{"compound": "SrCaPd4Sn2", "space_group": "P-6m2", "system": "In substituting for Sn, 1 in 8", "method": "r²SCAN", "substitution energy [eV]": 0.17}
{"compound": "CsBrF6", "space_group": "R-3m", "system": "I substituting for Br, 1 in 4", "method": "revTPSS", "remark": "doubtful: it includes the strain energy of another functional's geometry", "substitution energy [eV]": -3.59}
{"compound": "LiCuAl2Se4", "space_group": "#82", "system": "Pb on the Li site (PbLi), substitution level 1/8", "method": "r²SCAN", "remark": "doubtful", "substitution energy [eV]": 4.40}
{"compound": "PtPdSi", "space_group": "#6", "system": "As on the Si site (AsSi) (site 3 of 3), substitution level 1/12", "method": "OFR2", "remark": "doubtful: it includes the strain energy of another functional's geometry", "substitution energy [eV]": 1.44}
{"compound": "ZrTi2N", "space_group": "#65", "system": "Nb on the Ti site (NbTi), substitution level 1/18", "method": "r²SCAN", "substitution energy [eV]": 0.40}
{"compound": "L21 NbRu2Al", "system": "Fe on the Al site (FeAl), substitution level 1/8", "method": "r²SCAN", "substitution energy [eV]": 2.28}
{"compound": "Hf3GaN2", "space_group": "#194", "system": "C on the N site (CN), substitution level 1/16", "method": "r2SCAN+SOC", "remark": "doubtful: it includes the strain energy of another functional's geometry", "substitution energy [eV]": 1.29}
{"compound": "1T-HfTe2", "space_group": "P-3m1", "system": "Br substituting for Te, 1 in 18", "method": "SOGGA", "remark": "doubtful: it includes the strain energy of another functional's geometry", "substitution energy [eV]": -0.82}
{"compound": "stannite Cu2ZnSiTe4", "system": "Sn on the Zn site (SnZn), substitution level 1/4", "method": "PET-OMat-S (machine-learned potential)", "substitution energy [eV]": 1.25}
{"compound": "Mo3Te4", "space_group": "#148", "system": "Mn on the Mo site (MnMo), substitution level 1/12", "method": "AM05", "remark": "doubtful: it includes the strain energy of another functional's geometry", "substitution energy [eV]": 0.12}
{"compound": "SrAl2Se4", "space_group": "#66", "system": "Hg on the Al site (HgAl), substitution level 1/16", "method": "optPBE-vdW", "remark": "doubtful: it includes the strain energy of another functional's geometry", "substitution energy [eV]": 3.51}
{"compound": "Zr3N2S", "space_group": "#194", "system": "Br on the S site (BrS), substitution level 1/6", "method": "GGA-PBEsol", "substitution energy [eV]": 2.13}
{"compound": "Cd3Hg3S2Te4", "space_group": "#6", "system": "Cl on the Te site (ClTe) (site 2 of 4), substitution level 1/8", "method": "PBEsol+D3(BJ)", "remark": "doubtful: it includes the strain energy of another functional's geometry", "substitution energy [eV]": -0.24}
{"compound": "LuBiO3", "space_group": "#9", "system": "Sb on the Bi site (SbBi) (3-fold site), substitution level 1/8", "method": "r²SCAN", "remark": "doubtful: it includes the strain energy of another functional's geometry", "substitution energy [eV]": -0.33}
{"compound": "TiCoSi", "space_group": "#189", "system": "Ni on the Co site (NiCo), substitution level 1/9", "method": "optB88-vdW", "remark": "doubtful: it includes the strain energy of another functional's geometry", "substitution energy [eV]": -0.03}
{"compound": "Sr2IrCoSi2", "space_group": "#115", "system": "Ru on the Ir site (RuIr), substitution level 1/4", "method": "r²SCAN", "substitution energy [eV]": 0.65}
{"compound": "CaPd4P2", "space_group": "#136", "system": "Sc on the Ca site (ScCa), substitution level 1/4", "method": "HSE", "remark": "doubtful: it relaxed to a cell whose proportions differ from the given one's by over 8%", "substitution energy [eV]": -0.29}
{"compound": "ilmenite zinc metastannate", "system": "Cd on the Sn site (CdSn), substitution level 1/8", "method": "SOGGA11", "remark": "doubtful: it includes the strain energy of another functional's geometry", "substitution energy [eV]": 5.43}
{"compound": "A15 Cr3Ge", "system": "Pb on the Ge site (PbGe), substitution level 1/8", "method": "SG4", "remark": "doubtful: it includes the strain energy of another functional's geometry", "substitution energy [eV]": 3.52}
{"compound": "titanium trisulfide (TiS3)", "space_group": "#11", "system": "Al on the Ti site (AlTi), substitution level 1/8", "method": "optB88-vdW", "remark": "doubtful: it includes the strain energy of another functional's geometry", "substitution energy [eV]": 2.56}
{"compound": "BaPtZn", "space_group": "#194", "system": "In on the Zn site (InZn), substitution level 1/12", "method": "HSE", "substitution energy [eV]": 0.12}
{"compound": "Ta7VC8", "space_group": "#2", "system": "Si on the C site (Si_C) (site 4 of 4), substitution level 1/16", "method": "HSE", "substitution energy [eV]": 2.55}
{"compound": "TiMo2", "space_group": "#227", "system": "Mn on the Mo site (MnMo), substitution level 1/16", "method": "r²SCAN", "substitution energy [eV]": 0.23}
{"compound": "Nb5Se4", "space_group": "#87", "system": "Ru on the Nb site (RuNb) (7-fold site), substitution level 1/15", "method": "r²SCAN", "substitution energy [eV]": 1.54}
{"compound": "Sr8AuP5", "space_group": "#82", "system": "Se on the P site (SeP) (site 2 of 2), substitution level 1/10", "method": "r²SCAN", "substitution energy [eV]": -1.32}
{"compound": "Bi3Se4", "space_group": "#166", "system": "Ca on the Bi site (CaBi) (site 2 of 2), substitution level 1/12", "method": "BEEF-vdW", "remark": "doubtful: it includes the strain energy of another functional's geometry", "substitution energy [eV]": -3.58}
{"compound": "Pd13Ag3", "space_group": "Amm2", "system": "Au substituting for Pd (site 5 of 7), 1 in 26", "method": "SOGGA11", "remark": "doubtful: it includes the strain energy of another functional's geometry", "substitution energy [eV]": -0.24}
{"compound": "BaYAgTe3", "space_group": "#63", "system": "Sr on the Ba site (SrBa), substitution level 1/6", "method": "PET-MAD-S 1.6 (machine-learned potential)", "substitution energy [eV]": 0.54}
{"compound": "CaAl2Te4", "space_group": "#66", "system": "Se on the Te site (SeTe) (site 2 of 2), substitution level 1/16", "method": "GGA-PBEsol", "substitution energy [eV]": -0.66}
{"compound": "Sc2Fe3Al", "space_group": "P63/mmc", "system": "Y substituting for Sc, 1 in 12", "method": "GGA-PBEsol", "substitution energy [eV]": 0.64}
{"compound": "ilmenite-type magnesium metagermanate", "system": "Ni on the Mg site (NiMg), substitution level 1/8", "method": "HSE", "remark": "doubtful: it includes the strain energy of another functional's geometry", "substitution energy [eV]": 2.81}
{"compound": "VNi3Se4", "space_group": "#215", "system": "Cr on the Ni site (Cr_Ni), substitution level 1/12", "method": "r²SCAN", "remark": "doubtful: it includes the strain energy of another functional's geometry", "substitution energy [eV]": 0.15}